First-principles data

Crystal & System & Functional & Remark & Core-level Co 2p3/2 binding energy (from the Fermi level, calibrated to one measured line) [eV] \\
\hline
uncovered (0001) face of cobalt & surface Co atom (bonded to 9 Co, and to Si and Br of the adsorbate; 0.2 Å above the adsorbate-free surface's top heavy atom) beside reacted SiBr4 (split into BrSi (on Co) and 3 × Br (on Co)), θ = 1.19 nm⁻² & PBEsol ΔSCF on r2SCAN+rVV10 geometries & its lab check passed, but had no case like this; its calibration, in a metal, may not carry over; other products may be lower; about the mean of a spin-split line & 778.10 \\